rev-vdW-DF2 gives an ordered monolayer of the carboxylic acid C7H5F9O2 (R-COOH → RCOO* + H*, R = 1H,1H,2H,2H-perfluorohexyl, H* on a surface anion) on unmodified ZrO₂(1̄11) in the monoclinic phase (grafting density 2.25 molecules/nm², 1 per simulation cell) (remark: this kind of calculation missed its lab check; such tilts were far too large) a cant angle of the chains from the surface normal of 62 deg.